DFT results

Ba2UBe2As4 (space group C2/m, #12)
functional: DFT (r2SCAN)
DOS at the Fermi level (SOC included): 0.27 per eV per atom